1. Rh4TaHf3 (space group No. 8): optB88-vdW (remark: doubtful: it includes the strain energy of another functional's geometry) formation energy referenced to the P21/m phases of TaRh and HfRh 15.01 meV per atom
2. Rh2TaHf (space group No. 2): PET-OMat-S (machine-learned potential) (remark: doubtful: the cell and its end members may not have kept one structure) formation energy referenced to the P21/m phases of TaRh and HfRh 21.35 meV per atom